Calculated properties

crystal & system & method & remark & in-plane surface stress τ in the direction of the 5.01 Å cell vector (positive in tension) [N/m] & transverse surface stress (90° to the 5.01 Å cell axis, tensile > 0) [N/m] & magnitude of the shear component of the surface stress along the 5.01 Å axis [N/m] \\
\hline
freestanding (001)-oriented HfO$_{2}$ thin film 6 cation layers thick, cut from the ferroelectric orthorhombic Pca2_1 phase & polar c axis, 1 O replaced by N on the positive surface and 1 by F on the negative surface per 26 Å² cell & r2SCAN+rVV10 & not checked against measurements & 0.10 & -1.87 & 0.87 \\